DFT results

Within rev-vdW-DF2, Pt(MeCp)Me3 adsorbed on bare Ru(0001) (coverage 0.99 per nm², reacted: split into PtC2H6 (on Ru), C6H7 (on Ru) and CH3 (on Ru), 6 Pt-C bonds opened) (remark: the same calculation in r2SCAN+rVV10 missed its lab check; other products may be lower) is found to have a reactive adsorption energy E_ads vs. gas-phase adsorbate (more negative = stronger binding) of -4.63 eV.
gaseous Ir(C2H5)Cl2 was studied in ωB97X-D3(BJ) (remark: a species has a lower, rearranged form), where its molecular dipole moment equals 1.78 D.
Within transition-state theory on ωB97M-V//r2SCAN+rVV10, the reaction Hf(NMe2)4 → Hf(NMe2)3* + NMe2* (opening one of the surface's Si-N bonds; Hf(NMe2)4 = tetrakis(dimethylamido)hafnium) on Si3N4 (amorphous, 4.3 F and 4.3 NH per nm² of surface) (1.16 nm² supercell, gas pressure 10 Pa) (remark: r2SCAN+rVV10 missed its lab check on sticking probabilities; crowded by its periodic images; its edge-sharing tetrahedra may be unusually reactive; one patch of a glass that a learned potential made; the saddle may be that of another motion; the slab has a lower form) is found to have a log k (base 10, k in s⁻¹) for the surface reaction from the adsorbed state at 250 °C of 8.6.
Bis(cyclopentadienyl)dimethylhafnium adsorbed on a full inhibitor layer of bis(dimethylamino)dimethylsilane (bound by SiMe2(NMe2)2 + H* → SiC4H12N* + C2H7N; 2.1 per nm²) on amorphous SiO2 with 4.1 OH/nm² (1.45 nm² supercell, gas pressure 10 Pa) was studied in transition-state theory on optB88-vdW//r2SCAN+rVV10 (remark: not checked against measurements; one patch of a glass that a learned potential made; the slab has a lower form; with estimated vibrations), where its log₁₀ of the equilibrium fractional surface coverage of the undissociated molecule at 250 °C, reactions excluded equals -3.7.
Within transition-state theory on ωB97M-V//r2SCAN+rVV10, the reaction C2H5O* + H* → EtOH at a full inhibitor layer of ethanol (bound by EtOH + OH* → C2H5O* + H2O; 5.9 per nm²) on amorphous HfO2 with 6.7 OH/nm² (1.19 nm² periodic slab model) (remark: r2SCAN+rVV10 missed its lab check on layers' densities and losses; one patch of a glass that a learned potential made) is found to have a forward activation energy from the Arrhenius equation at 250 °C of 0.55 eV, a common logarithm of the forward-reaction rate coefficient in s⁻¹ at 250 °C of 8.4, a log10(k_rev/s⁻¹) at 250 °C of 9.4, a −kB d ln k_des/d(1/T) of the gaseous product at 250 °C of 0.85 eV and a 250 °C desorption rate constant of the gaseous product, as log10(k/s⁻¹) of 9.1.
Within HSE06 on r2SCAN geometries (VASP), Ge on P's site at the coherent twin boundary on (111) in InP in F-43m (a rotation twin, charge -1) (remark: not checked against measurements; uncertain by about 0.005 eV from the potential step across the fault) is found to have a dopant segregation energy at the site closest to the fault plane, taken from the side of the polar fault with the lower dopant energy, negative values meaning segregation is favored of 0.020 eV and a dopant segregation energy at the most favorable site near the fault, taken from the side of the polar fault with the lower dopant energy, negative values meaning segregation is favored of 0.007 eV.
monoclinic (P21/c) Hf0.5Zr0.5O2 with La on 6.25% of the cation sites and compensating vacancies on 1.56% of the O sites (clamped to the polar phase's (111) plane at +1% biaxial strain, in its own lowest orientation, one quasi-random Hf15Zr15La2O63 cell) was studied in r2SCAN+rVV10 (remark: not checked against measurements), where its shortest pseudocubic lattice parameter equals 4.971 angstrom, its intermediate edge length of the pseudocubic cell equals 5.122 angstrom and its longest pseudocubic axis equals 5.320 angstrom.
the gas-phase dissociative ionization e⁻ + 1,3-C4F6 → CF2CFCFCF + F⁺ + 2 e⁻ (parent molecule: hexafluoro-1,3-butadiene) was studied in PBE0-D3(BJ)//ωB97X-D3(BJ), where its thermochemical threshold Eth(0 K) equals 22.83 eV.
interstitial H in amorphous Ga-Zn oxide (Ga:Zn = 5:1) (mean over samples) was studied in HISS + transition-state theory with r2SCAN prefactors (remark: a learned potential made the glass; the activation energy is too high, to judge by measurements), where its common logarithm of the defect's diffusion coefficient in cm² s⁻¹, charge state +1, 100 °C equals -20.9, its common logarithm of the defect's diffusion coefficient in cm² s⁻¹, charge state +1, 200 °C equals -16.7, its common logarithm of the defect's diffusion coefficient in cm² s⁻¹, charge state +1, 300 °C equals -14.0 and its common logarithm of the defect's diffusion coefficient in cm² s⁻¹, charge state +1, 400 °C equals -12.1.
Within DD-PBE0 on HSE06 geometries, a native Al interstitial (Al_i) in alpha-Al2O3 in R-3c (charge -2, spin 1/2, about C3 symmetry, nucleus: O with 4 Al at 1.83 to 2.00 Å, 2.75 Å from the atom with the most spin, mean of 3 alike) (remark: the state is in doubt) is found to have a ¹⁷O isotropic hyperfine coupling constant of -2.23 MHz, an axial component of the ¹⁷O hyperfine tensor, (A∥ − A_iso)/2 of -0.54 MHz, an e²qQ/h for ¹⁷O of 3.33 MHz and a Voronoi spin population of the atom of 0.003 electrons.
The band of the symmetric C-H stretch of CH3 bonded to C (one mode per cell) at the reacting site after the step Si-H* + Si(nPr)(OMe)3 → Si-Si(nPr)(OMe)2* + MeOH on Si(100)-(2×1), with one H on each dimer atom (1.2 nm² cell) was studied in r2SCAN+rVV10 (remark: not checked against measurements; this method's intensities are noisy on Si and Ge, and weak ones by twofold or more; the product may have lower forms), where its infrared band strength per cell for out-of-plane polarisation equals 13 km/mol.
An In atom (bonded to 5 O; 3.64 Å from the defect) at interstitial H (charge -1; as H on metal; nearest metals In at 1.8 Å, In at 1.9 Å, In at 3.2 Å, In at 3.3 Å and In at 3.4 Å) in glassy In2O3 was studied in LAK on r2SCAN geometries (remark: such values missed their lab check, which had only other elements; a learned potential made the glass; usually not the lowest form at this charge; includes a lasting rearrangement of the glass), where its ¹¹⁵In NQCC (C_Q) equals -93 MHz.
An O atom (bonded to 1 In, 2 Ga and 1 Zn; 2.75 Å from the defect) at an O vacancy (charge 0; the missing O was bonded to 2 In and 1 Ga; nearest metals Ga at 1.6 Å, In at 1.9 Å, In at 2.6 Å, Zn at 2.7 Å and Zn at 2.9 Å) in amorphous In-Ga-Zn-O (In:Ga:Zn = 2:1:1) was studied in r²SCAN (remark: not checked against measurements; a learned potential made the glass; with the core hole its sign may differ), where its initial-state chemical shift of the O 1s binding energy from its mean in the defect-free film equals 0.64 eV and its change in the atom's initial-state O 1s binding energy on introducing the defect equals -0.04 eV.
Within ωB97X-D3(BJ), gaseous AlMe(iBu)⁻ (singlet, anion of: isobutyl(methyl)aluminium) is found to have an Al Hirshfeld charge of -0.17 e, a methyl ligand charge (Hirshfeld) of -0.39 e and a Hirshfeld charge on the isobutyl ligand of -0.44 e.
Within r²SCAN, an O atom (bonded to 1 In and 3 Zn at 1.92 to 2.24 Å) in glassy InGaZnO4 (quenched, defect-free, sample ID 1) (remark: such values missed their lab check; a learned potential made the glass) is found to have a ¹⁷O NMR quadrupolar coupling parameter C_Q of -1.73 MHz and an EFG asymmetry parameter η of 0.48.
Si–Si bond rupture in aqueous medium with H3PO4 as the etching species (silicon represented by the cluster Si(SiH3)(OH)2–SiH3) (3 more waters included explicitly, 1 mol dm⁻³ etchant, proceeds directly with no adduct) was studied in ωB97M-V/SMD//B3LYP-D4 (remark: this method missed its lab check), where its electronic energy change on forming the reactant complex from the isolated reactants equals -46.6 kJ/mol, its electronic energy of the transition state relative to the separated reactants (Si-O forms, Si-Si breaks and 3 H transfers) equals 27.6 kJ/mol and its relative electronic energy of the product complex (separated reactants set to zero) equals -156.5 kJ/mol.
the reaction Ir(acac)(CO)2* + O* → Ir(CH3C(O)CC(CH3)O)(CO)2* + OH* on Ir(111) precovered with 7.4 O per nm² (1.61 nm² cell, acac: acetylacetonate) was studied in harmonic transition-state theory on r2SCAN+rVV10//rev-vdW-DF2 (remark: the same calculation in rev-vdW-DF2 missed its lab check on clean surfaces' barriers; may be too fast, as any rise to the separated fragments isn't counted), where its log10 of the forward rate constant in site⁻¹ s⁻¹ at 200 °C and unit coverages equals -3.6, its log10 of the forward rate constant in site⁻¹ s⁻¹ at 300 °C and unit coverages equals -1.0 and its log10 of the forward rate constant in site⁻¹ s⁻¹ at 400 °C and unit coverages equals 0.9.
Within B2GP-PLYP-D3(BJ)//ωB97X-D3(BJ), the gas-phase dissociation ZnCp → Zn + Cp (remark: not checked against measurements) is found to have a dissociation energy at 0 K of 0.73 eV.
an antiparallel bilayer of MoSe2 on WSe2 midway between AbA BaB and AbA CbC stacking (sites lettered from the bottom, anions in capitals, strained to a common lattice, doped by two symmetric gates, carriers at 300 K, atoms held fixed) was studied in rev-vdW-DF2 (remark: not checked against measurements), where its electronic free energy relative to AbA BaB stacking with 3×10¹³ holes per cm² equals 26.94 meV per unit cell, its electronic free energy relative to AbA BaB stacking with 1×10¹³ holes per cm² equals 26.39 meV per unit cell, its electronic free energy relative to AbA BaB stacking with 0.3×10¹³ holes per cm² equals 26.14 meV per unit cell, its electronic free energy relative to AbA BaB stacking with no carriers equals 26.03 meV per unit cell, its electronic free energy relative to AbA BaB stacking with 0.3×10¹³ electrons per cm² equals 26.10 meV per unit cell and its electronic free energy relative to AbA BaB stacking with 1×10¹³ electrons per cm² equals 26.23 meV per unit cell.
Within HSE06 ΔSCF, a Si atom (bonded to 4 Si at 2.35 to 2.44 Å; 1.4 Å from the defect's centre; 0.8 Å into the Si from the interface) at an O vacancy (charge 0; 0.2 Å into the amorphous SiO2 from the interface) in a stack of SiO2 on (110)-oriented Si (remark: atoms' shifts narrowly missed their lab check; one small model of the interface; the frozen core made Si's shifts 12% too large in test molecules) is found to have a Si 2p CLS vs. the average BE inside defect-free Si of 0.08 eV.
Within transition-state theory with Eckart tunneling on r2SCAN-D4//ωB97X-D3(BJ), the gas-phase protolysis TiBr4 + (CH3)3CNH2 → Ti((CH3)3CNH)Br3 + HBr (remark: the same calculation in ωB97M-V missed its lab check on rates) is found to have a log10 k_HPL at 100 °C (k in cm³/molecule/s) of -20.6, a log10 k_HPL at 200 °C (k in cm³/molecule/s) of -19.4, a log10 k_HPL at 300 °C (k in cm³/molecule/s) of -18.6 and a log10 k_HPL at 400 °C (k in cm³/molecule/s) of -18.0.
Within DD-RSH-CAM, B incorporated on the Al sublattice (BAl) in MgAl2O4 spinel is found to have a PL band width W(300 K) for electron capture by the +1 state of 0.87 eV.
Within TASK, oxygen vacancy near the a-Al2O3/a-In3GaZn2O8 interface (0.4 Å from interface 1 in a-Al2O3, coordinated by 3 Al) (remark: one site in one model; not converged with the cell's size; a lower structure may be missing; the same calculation in HSE06 missed its lab check) is found to have a U_eff (q = +1) of -2.46 eV.
Within ωB97M-V/SMD//B3LYP-D4, aqueous Ge-O scission with H2O2 as the etching species (no O-O cleavage, GeCl(OH)2-OGeH3 cluster for GeO2) (with 3 extra explicit water molecules and 1 M etchant, via an associative route) (remark: this method missed its lab check; the change with temperature is unreliable) is found to have a largest free energy barrier at 80 °C measured from the reactants or any preceding minimum of 59.1 kJ/mol and a log10 of the pseudo-first-order Eyring rate constant per bond in s⁻¹ at 80 °C and 1 mol/L etchant of 4.1.